1. InGaZnO<sub>4</sub> with an amorphous structure, Ga atom (bonded to 4 O; to 5 O without the defect; 3.22 Å from the defect) at an O vacancy holding one H (charge -1; as H on metal; the missing O was bonded to 1 In, 1 Ga and 1 Zn; nearest metals Ga at 1.8 Å, Zn at 2.1 Å, In at 2.6 Å, Zn at 2.7 Å and Zn at 3.3 Å): r²SCAN (remark: not checked against measurements; a learned potential made the glass; it may ionize in a larger cell; metals trap two of the electrons, and in HSE06 such forms are almost never as stable as charge +1; includes a lasting rearrangement of the glass; without the cell's charged background, about 0.2 eV higher per unit of positive charge; with the core hole its sign may differ) initial-state Ga 1s core-level binding energy shift relative to the Ga average in the defect-free film 0.24 eV, Ga 1s binding energy shift without final-state effects, relative to the same atom in the absence of the defect 0.33 eV